Task: estimate the r2SCAN+rVV10 result for a restructured form of adsorbate-free C54-TiSi$_{2}$(001) after adsorbing 3.8 N per nm² (cell area 1.57 nm²) (remark: a rebuilt layer, which a real surface needn't reach; from a provisional projection).
Answer: mean N–Si bond ICOHP for added N coordinated by 2 Si and 2 Ti atoms -7.55 eV, ICOBI N–Si bond order averaged over added N with 2 Si and 2 Ti neighbors 0.77, average ICOHP per N–Ti bond, added N bound to 2 Si and 2 Ti -2.74 eV and avg. N–Ti ICOBI, added N coordinated by 2 Si and 2 Ti atoms 0.45